[HSEsol] La15CuO24 (C2, No. 5): formation energy per atom = -3.35 eV atom⁻¹
[DFT-r2SCAN] Lu2(CN2)3 (P6/mmm, No. 191): formation energy per atom = -0.89 eV atom⁻¹
[r2SCAN+rVV10] LiGaSe2 (P-4m2, No. 115): formation energy per atom = -1.02 eV atom⁻¹
[DFT-r2SCAN] NaSc3In2Se6 (Cmcm, No. 63): formation energy per atom = -1.50 eV atom⁻¹
[DFT-r2SCAN] RbAgCuVTe4 (Ama2): formation energy per atom = -0.51 eV atom⁻¹
[DFT-r2SCAN] Ba4Ir3O12 (R-3m, No. 166): formation energy per atom = -1.85 eV atom⁻¹
[DFT-HSE06] Mg5Sn12GeO30 (Amm2, No. 38): formation energy per atom = -1.83 eV atom⁻¹
[r2SCAN+rVV10] Bi3SeS3 (P2_1/m, No. 11): formation energy per atom = -0.31 eV atom⁻¹